layered hexagonal Al$_{0.75}$Sc$_{0.25}$N doped with 2.08 cat% Gd, held flat, stress-free, one quasi-random Al35Sc12GdN48 cell; HSE06 on r2SCAN+rVV10 geometries (remark: not checked against measurements); energy relative to the wurtzite phase: 121.5 meV per formula unit